Simulation summary

HSE06 hybrid DFT run on a Si dangling bond (backed by three N) near the interface of Si3N4 on GaN(1-100), 5.0 Å into the amorphous Si3N4 from interface 2 (remark: one site in one model) finished: integrated spin density in charge state -1 = 0.00 μ_B, closest-neighbor bond length of the Si atom, to N, charge state -1 = 1.797 angstrom, Q(Si) from IAO analysis, charge state -1 = 0.67 e
HSE06 hybrid DFT run on interstitial H near the interface of amorphous Al2O3 on amorphous SiO2, 3.6 Å into the amorphous SiO2 from interface 1, bonded to 1 O at charge +1, bonded to 1 Si at charge -1 (remark: one site in one model; its depth differs with its charge) finished: integrated spin density in charge state -1 = 0.00 μ_B, closest-neighbor bond length of the H atom, to Si, charge state -1 = 1.471 angstrom, Q(H) from IAO analysis, charge state -1 = -0.15 e
HSE06 hybrid DFT run on oxygen interstitial close to the SiO₂/Si₃N₄ interface, distance to interface 2 = 0.5 Å, in a-SiO₂, CN(Si) = 2 at q = +2, CN(Si) = 2 at q = -2 (remark: one site in one model; the defect moves or rebonds away from this site) finished: integrated spin density in charge state +2 = 0.00 μ_B, closest-neighbor bond length of the O atom, to Si, charge state +2 = 1.592 angstrom, Q(O) from IAO analysis, charge state +2 = -0.89 e
HSE06 hybrid DFT run on near-interface V_Ga at SiO₂/GaN(11̄00), 0.6 Å into GaN from interface no. 2, site having 3 N and 1 O atoms as bonding partners (remark: one site in one model) finished: integrated spin density in charge state 0 = 1 μ_B, shortest N-N distance across the vacancy in charge state 0 = 1.34 angstrom, Hirshfeld spin moment of the N atom carrying the most spin, charge state 0 = 0.46 μ_B
HSE06 hybrid DFT run on In vacancy near the interface of pseudomorphic In₀.₅Ga₀.₅As on InP(001), interface 1, 8.1 Å into In₀.₅Ga₀.₅As, 4×As coordination (remark: one site in one model; the defect moves or rebonds away from this site) finished: integrated spin density in charge state +2 = 1 μ_B, shortest As-As distance across the vacancy in charge state +2 = 2.48 angstrom, Hirshfeld spin moment of the In atom carrying the most spin, charge state +2 = 0.34 μ_B
r²SCAN+rVV10 run on single N₂ molecule + free-standing graphene with an N-substituted divacancy (4 rim atoms replaced by N), chemisorbed, molecule dissociated (remark: one such state, which may not be the lowest) finished: total spin magnetic moment = 0.00 μ_B
HSE06+D3(BJ) run on S vacancy with added H near the interface of amorphous SiO₂ on monolayer MoS₂, 1.5 Å from interface 1 in monolayer MoS₂ (remark: one site in one model) finished: integrated spin density in charge state -1 = 2 μ_B, closest-neighbor bond length of the H atom, to Mo, charge state -1 = 2.033 angstrom, Q(H) from IAO analysis, charge state -1 = -0.20 e, Hirshfeld spin moment of the Mo atom carrying the most spin, charge state -1 = 0.65 μ_B
HSE06 hybrid DFT run on C dangling bond with three Si neighbors and an added S atom near the polar 4H-SiC/SiO₂ interface, 1.0 Å inside 4H-SiC from interface 2, SiO₂/4H-SiC on the (0001̄) C face (remark: one site in one model) finished: integrated spin density in charge state +1 = 2 μ_B, closest-neighbor bond length of the S atom, to C, charge state +1 = 1.671 angstrom, Q(S) from IAO analysis, charge state +1 = 0.46 e, Hirshfeld spin moment of the S atom carrying the most spin, charge state +1 = 1.02 μ_B
HSE06 hybrid DFT run on an O vacancy with added 2 H near the interface of amorphous HfO2 on amorphous SiO2, 1.2 Å into the amorphous HfO2 from interface 1 (remark: one site in one model; the passivant doesn't stay bonded at the defect) finished: integrated spin density in charge state +4 = 0.00 μ_B
HSE06 hybrid DFT run on O vacancy with 2 N in place of 2 O beside it near the interface of amorphous Al2O3 on ZnO(11-20), distance from interface 1 into the amorphous Al₂O₃: 0.5 Å (remark: one site in one model) finished: integrated spin density in charge state +2 = 0.00 μ_B
HSE06 hybrid DFT run on interstitial O near the Al₂O₃/Si(001) interface, 0.6 Å into the Si from interface 2, the lower (001) face of Si against Al2O3, bonded to 2 Si at charge 0, bonded to 2 Al at charge -2 (remark: one site in one model; its depth differs with its charge) finished: integrated spin density in charge state -1 = 1 μ_B, closest-neighbor bond length of the O atom, to Si, charge state -1 = 1.621 angstrom, Q(O) from IAO analysis, charge state -1 = -0.91 e, Hirshfeld spin moment of the Si atom carrying the most spin, charge state -1 = 0.47 μ_B
HSE06 hybrid DFT run on substitutional N on an O site with added H near the amorphous Al₂O₃/amorphous InGaZn₄O₇ interface, distance from interface 1 into the amorphous Al₂O₃: 0.3 Å (remark: one site in one model) finished: integrated spin density in charge state +3 = 1 μ_B, Hirshfeld spin moment of the N atom carrying the most spin, charge state +3 = 0.64 μ_B
HSE06 hybrid DFT run on O interstitial near the amorphous HfO₂/amorphous Al₂O₃ interface, a-HfO₂ side, 1.8 Å from interface 1, nearest neighbors 2 Al and 1 O (q = +2), 4 Al (q = -2) (remark: one site in one model; its depth differs with its charge) finished: integrated spin density in charge state -1 = 1 μ_B, closest-neighbor bond length of the O atom, to Al, charge state -1 = 1.955 angstrom, Q(O) from IAO analysis, charge state -1 = -0.48 e, Hirshfeld spin moment of the O atom carrying the most spin, charge state -1 = 0.75 μ_B
HSE06 hybrid DFT run on O vacancy with added N near the amorphous La₂O₃/amorphous SiO₂ interface, distance from interface 1 into the amorphous La₂O₃: 0.5 Å (remark: one site in one model) finished: integrated spin density in charge state 0 = 1 μ_B, closest-neighbor bond length of the N atom, to Si, charge state 0 = 1.698 angstrom, Q(N) from IAO analysis, charge state 0 = -0.74 e, Hirshfeld spin moment of the N atom carrying the most spin, charge state 0 = 0.77 μ_B
HSE06 hybrid DFT run on interstitial O near the interfaces of the Si(001)/SiO₂/Hf₀.₅Zr₀.₅O₂ stack, depth 0.6 Å in Si at interface 1 (top (001) Si face against SiO₂), bonded to 2 Si in charge state 0 and to 2 Si in charge state -2 (remark: one site in one model; its rebonding leaves an atom further out short of a bond; its depth differs with its charge) finished: integrated spin density in charge state -2 = 0.00 μ_B, closest-neighbor bond length of the O atom, to Si, charge state -2 = 1.598 angstrom, Q(O) from IAO analysis, charge state -2 = -0.93 e
HSE06 hybrid DFT run on N on Si's site near the interface of pseudomorphic Si0.75Ge0.25 on Si(001), depth 0.3 Å in Si (interface 1), site coordinated by 4 Si (remark: one site in one model) finished: integrated spin density in charge state -1 = 0.00 μ_B, closest-neighbor bond length of the N atom, to Si, charge state -1 = 1.811 angstrom, Q(N) from IAO analysis, charge state -1 = -0.99 e
HSE06 hybrid DFT run on O vacancy near the interface of ZrO₂/SiO₂ on Si(001), a-ZrO₂ region, 1.8 Å from interface 3 (second interface of SiO₂ with ZrO₂), 3-fold coordinated to Zr (remark: one site in one model) finished: integrated spin density in charge state 0 = 0.00 μ_B, shortest Zr-Zr distance across the vacancy in charge state 0 = 3.17 angstrom
HSE06 hybrid DFT run on substitutional C on an O site with added H near the amorphous HfO₂/amorphous InGa₃Zn₂O₈ interface, distance from interface 2 into the amorphous InGa₃Zn₂O₈: 6.8 Å (remark: one site in one model; its depth differs with its charge) finished: integrated spin density in charge state +5 = 0.00 μ_B
HSE06 hybrid DFT run on H interstitial near where Al₂O₃ meets the (0001) face of Al₀.₂₅Ga₀.₇₅N, 2.4 Å into the Al0.25Ga0.75N from interface 2, the N face, (000-1), of Al0.25Ga0.75N against Al2O3, bonded to 1 N at charge +1, bonded to 2 Al + 1 Ga at charge -1 (remark: one site in one model) finished: integrated spin density in charge state 0 = 1 μ_B, Q(H) from IAO analysis, charge state 0 = 0.04 e, Hirshfeld spin moment of the H atom carrying the most spin, charge state 0 = 0.34 μ_B
HSE06 hybrid DFT run on Ga on Hf's site near the interface of amorphous HfO2 on amorphous InGaZnO4, 0.6 Å into the amorphous HfO2 from interface 2, at a site bonded to 8 O (remark: one site in one model) finished: integrated spin density in charge state +1 = 0.00 μ_B, closest-neighbor bond length of the Ga atom, to O, charge state +1 = 1.871 angstrom, Q(Ga) from IAO analysis, charge state +1 = 1.04 e
HSE06 hybrid DFT run on O vacancy with 2 N in place of 2 O beside it near the interface of amorphous HfO₂ on amorphous In₂O₃, distance from interface 1 into the amorphous In₂O₃: 2.4 Å (remark: one site in one model; the defect moves or rebonds away from this site) finished: integrated spin density in charge state +6 = 0.00 μ_B
HSE06 hybrid DFT run on an As vacancy near the interface of Al2O3 on cation-terminated In0.5Ga0.5As(001), 7.9 Å into the In0.5Ga0.5As from interface 1, the upper cation-terminated (001) face of In0.5Ga0.5As against Al2O3, at a site bonded to 2 Ga + 2 In (remark: one site in one model) finished: integrated spin density in charge state -2 = 1 μ_B, minimum Ga-In distance across the vacancy (q = -2) = 2.74 angstrom, Hirshfeld spin moment of the Ga atom carrying the most spin, charge state -2 = 0.19 μ_B
HSE06 hybrid DFT run on a Ga vacancy near the interface of pseudomorphic Al0.5Ga0.5N on GaN(0001), 3.6 Å into the GaN from interface 1, the Ga face, (0001), of GaN against Al0.5Ga0.5N, at a site bonded to 4 N (remark: one site in one model) finished: integrated spin density in charge state -1 = 2 μ_B, shortest N-N distance across the vacancy in charge state -1 = 3.42 angstrom, Hirshfeld spin moment of the N atom carrying the most spin, charge state -1 = 0.74 μ_B
HSE06 hybrid DFT run on vacant O site with H introduced at the defect near the boundary between Al₂O₃ and (001)-oriented Ge, 0.4 Å from the upper (001) face of Ge, interface 1, into amorphous Al₂O₃ (remark: one site in one model; its rebonding leaves an atom further out short of a bond) finished: integrated spin density in charge state -1 = 0.00 μ_B, closest-neighbor bond length of the H atom, to Ge, charge state -1 = 1.526 angstrom, Q(H) from IAO analysis, charge state -1 = -0.01 e